- GdMn2O5 [No. 55]: r2SCAN+U E_f -2.64 eV per atom
- Ba5P2O2 [Ima2]: hybrid DFT (HSE06) calculated Eg^dir 1.91 eV, calculated band-gap energy (incl. SOC) 1.84 eV
- LaPd [No. 63], (111)-oriented surface: DFT (r2SCAN) E_vac − EF 2.91 eV
- Sc6AsSe5 [C2/m]: DFT (r2SCAN) mass density 5.00 g/cm3, ΔE vs. competing phases 13 meV atom⁻¹, crystal binding energy relative to isolated atoms 5.11 eV per atom, density of states at the Fermi level 0.49 per eV per atom
- Bi2In4Te9 [No. 11]: a calculation of effective masses (r2SCAN on HSE06+D3's structure, without spin-orbit coupling) absolute CBM offset between spin channels 0.00 eV, energy separation to the next conduction band at the CBM 0.43 eV, closest approach in energy of the top valence band to the next lower band around the VBM 0.01 eV, hole effective mass in the lightest direction 0.62 m₀, largest principal effective mass of holes 1.18 m₀, splitting between the spin-up and spin-down valence band maxima 0.00 eV
- B2Ca2FeIr5 [No. 127]: DFT (r2SCAN) volume 13.9 Å³/atom
- SeTeV [No. 156]: r2SCAN+rVV10 (remark: the magnetic order is undecided) net magnetization 0.41 μB per atom
- AlPSZn [No. 31]: r2SCAN+rVV10 net magnetization 0.00 μB per atom